crystal & space group & method & calculated widest gap in the density of states around E$_F$ [eV] & calculated E$_{LUMO}$ − E$_{HOMO}$ [eV] \\
\hline
AgHg$_2$BSe$_4$ & I$\bar{4}$, tetragonal & SCAN0 & 1.337 & 1.337 \\